First-principles data

H-passivated Ge(111) surface with one H per top-layer Ge, ordered monolayer of the alkyne C8H6 (Ge-H* + R-C≡CH → Ge-CH=CHR*, R = phenyl), packing density 3.61 molecules/nm², 2 per supercell
functional: BEEF-vdW on rev-vdW-DF2 geometries
remark: this kind of calculation missed its lab check; such changes were mostly too negative
change in work function on coating (the step in the vacuum level, with no band bending): -0.82 eV

uncoated wurtzite-phase ZnO (10-10), ordered monolayer of the phosphonic acid C12H11O3P (R-PO(OH)2 → RPO3H* + H*, R = biphenyl-4-yl, H* on a surface anion), packing density 2.98 molecules/nm², 1 per supercell
functional: optB88-vdW on rev-vdW-DF2 geometries
remark: this kind of calculation missed its lab check; such changes were mostly too negative
change in work function on coating (the step in the vacuum level, with no band bending): -0.56 eV

bare Ag(111), ordered monolayer of the sulfonic acid C10H5F17O3S (R-SO3H → RSO3* + ½ H2, R = 1H,1H,2H,2H-perfluorodecyl), 2.32 molecules per nm², 1 per cell
functional: BEEF-vdW on rev-vdW-DF2 geometries
remark: this kind of calculation missed its lab check; such changes were mostly too negative
change in work function on coating: 0.99 eV

bare (10-10) surface of AlN, ordered monolayer of the carboxylic acid C7H6O2 (R-COOH → RCOO* + H*, R = phenyl, H* on a surface anion), packing density 2.59 molecules/nm², 2 per supercell
functional: optB88-vdW on rev-vdW-DF2 geometries
remark: this kind of calculation missed its lab check; such changes were mostly too negative
change in work function on coating (the step in the vacuum level, with no band bending): -1.63 eV

bare MgO(100), ordered monolayer of the alcohol C4H10O (R-OH → RO* + H*, R = butyl, H* on a surface anion), 3.79 molecules per nm², 1 per cell
functional: rev-vdW-DF2
remark: this kind of calculation missed its lab check; such changes were mostly too negative; protons moved, so the layer isn't quite the equation's product
change in work function on coating (the step in the vacuum level, with no band bending): -0.37 eV

bare Re(0001), ordered monolayer of the amine C6H7N (R-NH2 → RNH2*, R = phenyl), 4.36 molecules per nm², 2 per cell
functional: BEEF-vdW on rev-vdW-DF2 geometries
remark: this kind of calculation missed its lab check; such changes were mostly too negative; not every molecule is bonded to the surface
change in work function on coating: -1.72 eV

bare Rh(111) surface, ordered monolayer of the thiol C11H24OS (R-SH → RS* + ½ H2, R = 11-hydroxyundecyl), packing density 5.36 molecules/nm², 1 per supercell
functional: r²SCAN+rVV10 on rev-vdW-DF2 geometries
remark: this kind of calculation missed its lab check; such changes were mostly too negative
change in work function on coating: -2.23 eV

4H-polytype SiC(0001) with every topmost Si atom bearing one OH, ordered monolayer of the silanetriol C12H12O3Si (O-H* + R-Si(OH)3 → O-Si(OH)2R* + H2O, R = biphenyl-4-yl), packing density 3.49 molecules/nm², 2 per supercell
functional: r²SCAN+rVV10 on rev-vdW-DF2 geometries
remark: this kind of calculation missed its lab check; on the hexagonally stacked one of this polytype's two terraces; such changes were mostly too negative; the silanes aren't cross-linked; the uncoated slab has two close forms, which differ in work function
change in work function on coating (the step in the vacuum level, with no band bending): -0.67 eV

bare Pt(111) surface, ordered monolayer of the phosphonic acid C12H27O3P (R-PO(OH)2 → RPO3* + H2, R = dodecyl), packing density 4.28 molecules/nm², 2 per supercell
functional: BEEF-vdW on rev-vdW-DF2 geometries
remark: this kind of calculation missed its lab check; such changes were mostly too negative
change in work function on coating: -1.33 eV

bare rutile SnO2(110), ordered monolayer of the amine C8H19N (R-NH2 → RNH2*, R = octyl), 3.11 molecules per nm², 2 per cell
functional: rev-vdW-DF2
remark: this kind of calculation missed its lab check; sensitive to the slab's thickness; such changes were mostly too negative
change in work function on coating (the step in the vacuum level, with no band bending): -2.45 eV

bare Pd(111) surface, ordered monolayer of the carboxylic acid C7H6O2 (R-COOH → RCOO* + ½ H2, R = phenyl), packing density 4.36 molecules/nm², 2 per supercell
functional: optB88-vdW on rev-vdW-DF2 geometries
remark: this kind of calculation missed its lab check; r2SCAN+rVV10's magnetism here may be an artefact; such changes were mostly too negative; noisy by about 0.05 eV
change in work function on coating: -1.52 eV

pristine (0001) surface of hexagonal La2O3, ordered monolayer of the amine C4H11N (R-NH2 → RNH2*, R = butyl), packing density 2.99 molecules/nm², 2 per supercell
functional: BEEF-vdW on rev-vdW-DF2 geometries
remark: this kind of calculation missed its lab check; such changes were mostly too negative
change in work function on coating (the step in the vacuum level, with no band bending): -1.18 eV